Computed values

Within HSE06 on r2SCAN geometries, an O atom (bonded to 2 In, 1 Ga and 1 Zn; 3.69 Å from the defect) at interstitial H (charge +1; as a hydroxyl; nearest metals In at 2.6 Å, In at 2.7 Å, Ga at 3.0 Å, Ga at 3.1 Å and Zn at 3.1 Å) in amorphous InGaZnO4 of low density (5.24 g/cm³) (remark: such values missed their lab check; a learned potential made the glass) is found to have a nuclear quadrupole coupling constant C_Q of ¹⁷O of 2.02 MHz.